DFT results

B2GP-PLYP-D3(BJ)//ωB97X-D3(BJ) run on gas-phase DEA reaction CrOCl₃ + e⁻ → CrCl₃⁻ + O (remark: not checked against measurements; spin-contaminated) finished: thermodynamic threshold energy at 0 K = 0.07 eV
r²SCAN-D4//ωB97X-D3(BJ) run on gas-phase dissociative ionization e⁻ + HfCl3(OEt) → HfCl3 + OEt⁺ (rearranged) + 2 e⁻ (remark: not checked against measurements) finished: thermodynamic threshold energy at 0 K = 11.62 eV